Calculations on tetragonal ordered Ba2As0.5P0.5 (P4/mmm, no. 123) with hybrid DFT (HSE06) yield a density of electronic states g(E) within roughly 0.2 eV on either side of the Fermi level of 0.482 states/eV per atom.

With DFT (PBEsol), we obtain for the (11-20) surface of trigonal In4PAsSb2 (P3m1, no. 156) (8.8 Å film) a surface formation energy of 0.4 J/m^2.

Calculations on monoclinic Ti4V2Co5Ir (Cm, no. 8) with DFT (r2SCAN) yield a density of electronic states g(E) within roughly 0.4 eV on either side of the Fermi level of 0.610 states/eV per atom, a near-EF spin polarization of 72.17 %, a largest local spin magnetic moment μ_spin of 1.487 Bohr magnetons and an E_mix (ref. Ti6Co5Ir and V6Co5Ir, both Immm) of 1.563 meV/atom.

Calculations on Zr at the Al position (Zr(Al)) in monoclinic WAlO4 (C2/m, no. 12) (1 in 6) with DFT (r2SCAN) (remark: doubtful: the cell's symmetry or starting geometry may have kept it from a lower structure) yield a unit-cell edge length b of 5.876 Å and a volumetric strain based on volume per atom of 3.914 %.

With SOGGA11, we obtain for WCrMn4 (F-43m) a density of electronic states g(E) within roughly 0.4 eV on either side of the Fermi level of 1.535 states/eV per atom.

Calculations on orthorhombic BiSb2Au3F18 (Immm, no. 71) with DFT (PBEsol) yield an atomic volume of 21 Å³/atom.

Calculations on a (110) slab of Ti2TaBi (about 12 Å thick) with HSE12s yield a computed energy band gap of 0.0 eV.

Calculations on Ca2O2Cl3 (C2/m) with DFT (r2SCAN) yield an a of 12.40 Å, a unit-cell edge length b of 4.038 Å, a c of 6.180 Å, a D_calc of 2.372 g/cm^3, a ⟨dNN⟩ of 2.239 Å and a ∠(a, c) of the conventional cell of 98.70 deg.

With PET-OMat-S (machine-learned potential), we obtain for neutral H in an interstitial position (H(i)) in trigonal Cd2Zn2SSe3 (P3m1, no. 156) (32-atom cell, from the pure elements) a formation enthalpy of 1.4 eV.

Calculations on a neutral Pd vacancy (V(Pd)) (site 2 of 4) in tetragonal Cr2Pd9Sb (P4/mmm, no. 123) (24-atom cell, from the pure elements) with MS-PBEl (remark: doubtful: it includes the strain energy of another functional's geometry) yield a formation enthalpy of 1.6 eV.

With TM, we obtain for orthorhombic V2CuNi5 (Cmmm, no. 65) (remark: doubtful: it includes the strain energy of another functional's geometry) an E_mix (ref. VNi3 and VCu3, both I4/mmm) of -6.905 meV/atom.

With DFT (r2SCAN), we obtain for Sn at the Sb position (Sn(Sb)) in monoclinic VSbO5 (C2/c, no. 15) (1 in 4) a ΔE_sub of 1.3 eV.

With rev-vdW-DF2, we obtain for MnVSn2Se8 (P-1) (remark: not the ground state) a density of electronic states g(E) within roughly 0.4 eV on either side of the Fermi level of 0.563 states/eV per atom, a near-EF spin polarization of 37.30 % and a largest local spin magnetic moment μ_spin of 3.010 Bohr magnetons.

Calculations on a (001) film of CsHg2GaSe4 (about 9 Å thick (on the ordered crystal's own axes)) with DFT (PBEsol) yield an a of 6.660 Å, a unit-cell edge length b of 8.276 Å, a ⟨dNN⟩ of 2.586 Å and a thickness between the outermost atoms of 7.523 Å.

Calculations on the (110) surface of tetragonal MgZr2Au3 (P4/mmm, no. 123) (8.7 Å film) with DFT (r2SCAN) yield a density of electronic states g(E) within roughly 0.2 eV on either side of the Fermi level of 0.881 states/eV per atom.

With DFT-LDA, we obtain for Zn substituting for Pt in L12 Pt3Sn (Pm-3m) (1 in 24) a density of electronic states g(E) within roughly 0.4 eV on either side of the Fermi level of 0.331 states/eV per atom.

With DFT (r2SCAN), we obtain for Al4AsSb3 (I-42m) an orientationally averaged effective hole mass (harmonic average) of 0.213 mₑ, a polycrystalline shear modulus in the Voigt-Reuss-Hill approximation of 35.06 GPa, a VRH Young's modulus of 88.08 GPa, an elastic constant C11 of 92.85 GPa, an elastic constant C12 of 43.85 GPa and an elastic constant C13 of 43.99 GPa.

With DFT (r2SCAN), we obtain for tetragonal Ta5MoCo4 (P4/mmm, no. 123) an a of 3.176 Å, a c of 14.43 Å, a D_calc of 14.10 g/cm^3, a ⟨dNN⟩ of 2.659 Å and an average bond length from Mo to its 14 closest atoms of 2.909 Å.

Calculations on Ta at the Nb position (Ta(Nb)) in tetragonal Cs2NaNbOF5 (I4mm, no. 107) (1 in 4) with DFT (r2SCAN) (remark: doubtful: two programs disagree under PBEsol) yield a c of 8.740 Å and a d_avg (doped site to nearest atom) of 1.783 Å.

With DFT (r2SCAN), we obtain for a neutral Ga vacancy (V(Ga)) (site 1 of 2) in monoclinic In2GaAlP4 (Pm, no. 6) (32-atom cell, from the pure elements) a formation enthalpy of 4.6 eV.

With DFT (PBEsol), we obtain for trigonal Cs2Br2ClF3 (P3m1, no. 156) an electron effective mass m* of 1.10 mₑ.

Calculations on the (11-20) surface of rhombohedral KTlI2 (R-3m, no. 166) (12.3 Å film) with hybrid DFT (HSE06) yield a surface formation energy of 0.1 J/m^2.

Calculations on Sn substituting for Ga (site 2 of 8) in Ga8Se5S3 (P3m1) (1 in 24) with TASK yield a largest local spin magnetic moment μ_spin of 0.206 Bohr magnetons.

Calculations on Bi at the Zr position (Bi(Zr)) (8-fold site) in Mn5Si3-type Zr5Si3 (5% Bi) with hybrid DFT (HSE06) yield a density of electronic states g(E) within roughly 0.4 eV on either side of the Fermi level of 0.402 states/eV per atom.

With r2SCAN+rVV10, we obtain for In substituting for V in A15 V3Ge (Pm-3n) (1 in 24) a ΔE_sub of 1.4 eV.

With DFT (r2SCAN), we obtain for monoclinic TaMo3 (C2/m, no. 12) an atomic volume of 16 Å³/atom.

Calculations on the (101) surface of Y2RuF2 (I4/mmm) (13.5 Å film) with DFT (PBEsol) yield a surface formation energy of 1.1 J/m^2.

Calculations on Co2Cu5 (C2/m) with optPBE-vdW yield a net magnetic moment μ of 0.4 Bohr magnetons per atom.

With WC, we obtain for the (101) surface of tetragonal Ti5AlPb2 (I4/mcm, no. 140) (11.6 Å film) a density of electronic states g(E) within roughly 0.2 eV on either side of the Fermi level of 1.299 states/eV per atom.

With DFT (PBEsol), we obtain for a (100) slab of HfVGa (about 9 Å thick (on the ordered crystal's own axes), with In for the outermost Ga) a WF of 4.1 eV.

With DFT (r2SCAN), we obtain for Fe at the Ta position (Fe(Ta)) (7-fold site) in orthorhombic Ta3B4 (Immm, no. 71) (1 in 15) an a of 3.116 Å, a unit-cell edge length b of 3.280 Å, a c of 13.96 Å, an average distance from the dopant site to its 7 nearest neighbors of 2.361 Å and a volumetric strain based on volume per atom of -1.036 %.

With MN15-L, we obtain for orthorhombic MoP2 (Cmc2_1, no. 36) a density of electronic states g(E) within roughly 0.4 eV on either side of the Fermi level of 0.161 states/eV per atom.